DFT results

With r²SCAN+rVV10, we obtain for a gain peak (mostly the scissor of CH2 bonded to C and O) in the infrared difference spectrum (after less before, reacting groups only, field normal to the surface, 20 cm-1 line width) of the step O-HfCl3* + glycol → O-HfCl2(OCH2CH2OH)* + HCl (earlier: HfCl4 binds at O-H and loses Cl as HCl) on α-cristobalite SiO2(101) with a single-silanol density of 4.9 nm⁻² (1.6 nm² cell) (remark: such values missed their lab check in r2SCAN+rVV10; the product may have lower forms) a harmonic frequency ω of 1487 cm-1.
With rev-vdW-DF2, we obtain for the band of the C-C stretch of CH3 bonded to C (mixed with the N-C stretch of CH2 bonded to C and N; the 3rd highest in wavenumber of 3 such; 2 modes per cell) at the reacting site after the step Si-H* + Hf(NEtMe)4 → Si-Hf(NEtMe)3* + HNEtMe on Si(100)-(2×1), with one H on each dimer atom (1.2 nm² cell) (remark: the product may have lower forms) an intensity-weighted band center in the harmonic approximation of 876 cm-1.
With rev-vdW-DF2, we obtain for the band of the twist of CH2 bonded to C and N (mixed with the wag of CH2 bonded to C and N; the higher in wavenumber of 2 such; one mode per cell) at the reacting site before the step O-SiH2(NEt2)* + H2O → O-SiH2(OH)* + HNEt2 (earlier: SiH2(NEt2)2 binds at O-H and loses NEt2 as HNEt2) on amorphous InGaZnO4 surface with 6.9 OH groups per nm² (1.2 nm² cell) (remark: such values missed their lab check in r2SCAN+rVV10; one small patch, and a learned potential made the glass) a harmonic frequency ω of 1316 cm-1.
With RPBE at r²SCAN's lattice, we obtain for a Si-on-Hf substitution complexed with a F-on-O substitution in o-HfO2 (No. 29) (charge +1, at a 3-fold site of O, C1 symmetry, local vibrational mode: the 2nd highest of 3, mainly a stretch of O-Si) (remark: its lab check passed, but had no case like this) a harmonic frequency ω of 907 cm-1.
Calculations on the band of the bend of GeH bonded to three Ge (mixed with the Ge-B stretch of BH2 bonded to Ge; 7 modes per cell) at the reacting site after the step BH3(g) → BH2* + H* (at two bonded surface atoms (bare Ge and bare Ge)) on H/Ge(110) (H-capped everywhere but the reacting site) (1.4 nm² cell) with rev-vdW-DF2 (remark: the product may have lower forms) yield an intensity-weighted band center in the harmonic approximation of 545 cm-1.
Calculations on the band of the antisymmetric C-H stretch of CH3 bonded to two Rh (one mode per cell) at the reacting site after the step AlMe3 → AlMe2* + Me* on pristine Rh(111) (1.0 nm² cell) with PBEsol (remark: such values missed their lab check in r2SCAN+rVV10; the product may have lower forms) yield a harmonic frequency ω of 2982 cm-1.
With PBEsol at r²SCAN's lattice, we obtain for a Mg-on-Si substitution in 4H-SiC (4H polytype, charge -1, nearly C3v symmetry, local vibrational mode: the 2nd highest of 4, mostly of atoms other than the defect's Mg, in a phonon gap) (remark: its lab check passed, but had no case like this) a harmonic mode frequency ω (96-site supercell, Brillouin zone sampled at one point) of 659 cm-1.
Calculations on the band of the in-plane vibration of H bonded to three Mo (mixed with the up-and-down vibration of H bonded to three Mo; the higher in wavenumber of 2 such; one mode per cell) at the reacting site after the step aniline → NHPh* + H* (aniline dissociates at a bond to H) on pristine Mo(110) (1.1 nm² cell) with PBEsol (remark: such values missed their lab check in r2SCAN+rVV10; the product may have lower forms) yield a harmonic frequency ω of 860 cm-1.
With PBEsol, we obtain for the band of the C-H stretch of CH bonded to two C and two Ru (one mode per cell) at the reacting site after the step RuCp2 → Ru(C5H5)* + C5H5* on bare Ru(0001) (1.0 nm² cell) (remark: such values missed their lab check in r2SCAN+rVV10; the product may have lower forms) a harmonic frequency ω of 3025 cm-1.